DFT results

When the lithium bismuth oxide LiBiO3 (space group Pccn) is calculated with DFT (r2SCAN), the number of electrons in occupied 6s states per Bi atom is 1.0, the centroid of the occupied Bi 6s PDOS (E_VBM = 0) is -8.62 eV, the number of electrons in occupied 6p states per Bi atom is 1.1, the centroid of the occupied Bi 6p PDOS (E_VBM = 0) is -3.76 eV, the number of electrons in occupied 2p states per O atom is 5.0 and the centroid of the occupied O 2p PDOS (E_VBM = 0) is -1.82 eV. When GeNi2PY (space group I4mm) is calculated with DFT (r2SCAN), the number of electrons in occupied 4d states per Y atom is 2.2, the mean energy of the filled yttrium 4d states measured from the Fermi level is -3.19 eV, the number of electrons in occupied 3d states per Ni atom is 8.9, the mean energy of the filled nickel 3d states measured from the Fermi level is -2.26 eV, the number of electrons in occupied 4s states per Ge atom is 1.4 and the mean energy of the filled germanium 4s states measured from the Fermi level is -9.55 eV. When Sc13Zr3 (space group Amm2) is calculated with DFT (r2SCAN), the number of electrons in occupied 3d states per Sc atom is 1.8, the mean energy of the filled scandium 3d states measured from the Fermi level is -0.94 eV, the number of electrons in occupied 4d states per Zr atom is 3.2 and the mean energy of the filled zirconium 4d states measured from the Fermi level is -1.05 eV. We ran r2SCAN+rVV10 on B3Cl6H6N3 (space group Pnma) and found that its number of electrons in occupied 2p states per B atom is 1.3, its centroid of the occupied B 2p PDOS (E_VBM = 0) is -4.35 eV, its number of electrons in occupied 2p states per N atom is 4.1, its centroid of the occupied N 2p PDOS (E_VBM = 0) is -6.09 eV, its number of electrons in occupied 1s states per H atom is 0.5 and its centroid of the occupied H 1s PDOS (E_VBM = 0) is -6.36 eV. When C19H12ClN3O (space group P-1) is calculated with r2SCAN+rVV10, the number of electrons in occupied 2p states per N atom is 3.3, the centroid of the occupied N 2p PDOS (E_VBM = 0) is -4.41 eV, the number of electrons in occupied 3p states per Cl atom is 5.1 and the centroid of the occupied Cl 3p PDOS (E_VBM = 0) is -3.66 eV. We ran r2SCAN+U on K2Cu5(OH)4Cl8·2H2O (space group Pc) and found that its number of electrons in occupied 3p states per K atom is 6.0, its centroid of the occupied K 3p PDOS (E_VBM = 0) is -11.35 eV, its number of electrons in occupied 3d states per Cu atom is 9.2, its centroid of the occupied Cu 3d PDOS (E_VBM = 0) is -3.45 eV, its number of electrons in occupied 2p states per O atom is 5.1 and its centroid of the occupied O 2p PDOS (E_VBM = 0) is -4.12 eV. When Zr3Bi2Sb (space group Cmcm) is calculated with r2SCAN+rVV10, the number of electrons in occupied 5s states per Sb atom is 1.5, the mean energy of the filled antimony 5s states measured from the Fermi level is -9.74 eV, the number of electrons in occupied 5p states per Sb atom is 3.6 and the mean energy of the filled antimony 5p states measured from the Fermi level is -3.06 eV. When the zirconium niobium aluminum carbide Zr2Nb4Al3C3 (space group C2/c) is calculated with DFT (r2SCAN), the number of electrons in occupied 4d states per Zr atom is 2.9, the mean energy of the filled zirconium 4d states measured from the Fermi level is -2.57 eV, the number of electrons in occupied 4d states per Nb atom is 4.1, the mean energy of the filled niobium 4d states measured from the Fermi level is -3.08 eV, the number of electrons in occupied 3p states per Al atom is 2.3 and the mean energy of the filled aluminum 3p states measured from the Fermi level is -3.02 eV. We ran DFT (r2SCAN) on the lanthanum nickel antimonide La12Ni6Sb (space group Im-3) and found that its number of electrons in occupied 5d states per La atom is 2.3, its mean energy of the filled lanthanum 5d states measured from the Fermi level is -1.65 eV, its number of electrons in occupied 4f states per La atom is 0.2, its mean energy of the filled lanthanum 4f states measured from the Fermi level is -1.48 eV, its number of electrons in occupied 3d states per Ni atom is 8.8 and its mean energy of the filled nickel 3d states measured from the Fermi level is -2.14 eV. We ran DFT (r2SCAN) on Sr5InGe2 (space group I4/mcm) and found that its number of electrons in occupied 5s states per In atom is 1.7, its mean energy of the filled indium 5s states measured from the Fermi level is -4.99 eV, its number of electrons in occupied 5p states per In atom is 3.4, its mean energy of the filled indium 5p states measured from the Fermi level is -0.77 eV, its number of electrons in occupied 4s states per Ge atom is 1.7 and its mean energy of the filled germanium 4s states measured from the Fermi level is -7.60 eV. We ran DFT (r2SCAN) on Ti2FeNi intermetallic (space group P4/mmm) and found that its number of electrons in occupied 3d states per Ti atom is 2.9, its mean energy of the filled titanium 3d states measured from the Fermi level is -2.31 eV, its number of electrons in occupied 3d states per Fe atom is 6.9, its mean energy of the filled iron 3d states measured from the Fermi level is -2.14 eV, its number of electrons in occupied 3d states per Ni atom is 8.8 and its mean energy of the filled nickel 3d states measured from the Fermi level is -2.54 eV. We ran DFT (r2SCAN) on PdPtZnIn intermetallic (space group F-43m) and found that its number of electrons in occupied 4d states per Pd atom is 9.5, its mean energy of the filled palladium 4d states measured from the Fermi level is -3.22 eV, its number of electrons in occupied 5d states per Pt atom is 9.2, its mean energy of the filled platinum 5d states measured from the Fermi level is -3.45 eV, its number of electrons in occupied 3d states per Zn atom is 10 and its mean energy of the filled zinc 3d states measured from the Fermi level is -7.59 eV. We ran DFT (r2SCAN) on the cobalt aluminum germanide Co4Al3Ge (space group Pmmm) and found that its number of electrons in occupied 3d states per Co atom is 8.1, its mean energy of the filled cobalt 3d states measured from the Fermi level is -2.17 eV, its number of electrons in occupied 3p states per Al atom is 2.3, its mean energy of the filled aluminum 3p states measured from the Fermi level is -4.63 eV, its number of electrons in occupied 4s states per Ge atom is 1.3 and its mean energy of the filled germanium 4s states measured from the Fermi level is -10.34 eV. We ran DFT (r2SCAN) on Sc6PdGa2 (space group Immm) and found that its number of electrons in occupied 3d states per Sc atom is 1.8, its mean energy of the filled scandium 3d states measured from the Fermi level is -1.07 eV, its number of electrons in occupied 4d states per Pd atom is 9.2, its mean energy of the filled palladium 4d states measured from the Fermi level is -3.32 eV, its number of electrons in occupied 4s states per Ga atom is 1.2 and its mean energy of the filled gallium 4s states measured from the Fermi level is -6.31 eV. We ran DFT (r2SCAN) on MgRuB (space group Fddd) and found that its number of electrons in occupied 4d states per Ru atom is 7.5, its mean energy of the filled ruthenium 4d states measured from the Fermi level is -2.94 eV, its number of electrons in occupied 2p states per B atom is 2.7 and its mean energy of the filled boron 2p states measured from the Fermi level is -3.94 eV. We ran DFT (r2SCAN) on the cerium zinc sulfide Ce3ZnS6 (space group Cmc21) and found that its number of electrons in occupied 5d states per Ce atom is 1.8, its number of electrons in occupied 4f states per Ce atom is 1.1, its mean energy of the filled cerium 4f states measured from the Fermi level is -0.69 eV, its number of electrons in occupied 3d states per Zn atom is 10, its mean energy of the filled zinc 3d states measured from the Fermi level is -6.81 eV and its number of electrons in occupied 3p states per S atom is 4.7. When Sc5InGa2 intermetallic (space group I4/mcm) is calculated with DFT (r2SCAN), the number of electrons in occupied 3d states per Sc atom is 1.7, the mean energy of the filled scandium 3d states measured from the Fermi level is -1.33 eV, the number of electrons in occupied 5s states per In atom is 1.3, the mean energy of the filled indium 5s states measured from the Fermi level is -5.88 eV, the number of electrons in occupied 5p states per In atom is 3.0 and the mean energy of the filled indium 5p states measured from the Fermi level is -1.70 eV. We ran r2SCAN+rVV10 on C12H11N3O4 (space group P21) and found that its number of electrons in occupied 2p states per N atom is 3.2 and its centroid of the occupied N 2p PDOS (E_VBM = 0) is -6.34 eV. We ran DFT (r2SCAN) on Y3NiRh2 intermetallic (space group P-3m1) and found that its number of electrons in occupied 4d states per Y atom is 2.1, its mean energy of the filled yttrium 4d states measured from the Fermi level is -2.38 eV, its number of electrons in occupied 3d states per Ni atom is 8.9, its mean energy of the filled nickel 3d states measured from the Fermi level is -1.70 eV, its number of electrons in occupied 4d states per Rh atom is 8.4 and its mean energy of the filled rhodium 4d states measured from the Fermi level is -2.46 eV. When the rubidium thallium tin chloride RbTl2Sn2Cl7 (space group Imm2) is calculated with r2SCAN+rVV10, the number of electrons in occupied 4p states per Rb atom is 6.0, the centroid of the occupied Rb 4p PDOS (E_VBM = 0) is -10.48 eV, the number of electrons in occupied 6s states per Tl atom is 1.9, the centroid of the occupied Tl 6s PDOS (E_VBM = 0) is -4.14 eV, the number of electrons in occupied 6p states per Tl atom is 0.8 and the number of electrons in occupied 5s states per Sn atom is 1.8. We ran DFT (r2SCAN) on Cu2Ag3In4 intermetallic (space group C2/m) and found that its number of electrons in occupied 3d states per Cu atom is 9.8, its mean energy of the filled copper 3d states measured from the Fermi level is -3.29 eV, its number of electrons in occupied 4d states per Ag atom is 9.8, its mean energy of the filled silver 4d states measured from the Fermi level is -5.24 eV, its number of electrons in occupied 5s states per In atom is 1.3 and its mean energy of the filled indium 5s states measured from the Fermi level is -5.65 eV. We ran DFT (r2SCAN) on the calcium platinum germanide CaPtGe2 (space group Cmcm) and found that its number of electrons in occupied 5d states per Pt atom is 9.0, its mean energy of the filled platinum 5d states measured from the Fermi level is -4.10 eV, its number of electrons in occupied 4s states per Ge atom is 1.5, its mean energy of the filled germanium 4s states measured from the Fermi level is -9.00 eV, its number of electrons in occupied 4p states per Ge atom is 3.1 and its mean energy of the filled germanium 4p states measured from the Fermi level is -3.52 eV. When the rubidium tin fluoride Rb2SnF8 (space group C2/m) is calculated with DFT (r2SCAN), the number of electrons in occupied 4p states per Rb atom is 6.0, the centroid of the occupied Rb 4p PDOS (E_VBM = 0) is -6.34 eV, the number of electrons in occupied 5s states per Sn atom is 0.5, the centroid of the occupied Sn 5s PDOS (E_VBM = 0) is -4.68 eV, the number of electrons in occupied 5p states per Sn atom is 0.7 and the centroid of the occupied Sn 5p PDOS (E_VBM = 0) is -2.40 eV. We ran DFT (r2SCAN) on Sr2ZnTe2F2 (space group P-4m2) and found that its number of electrons in occupied 2p states per F atom is 5.8 and its centroid of the occupied F 2p PDOS (E_VBM = 0) is -5.64 eV.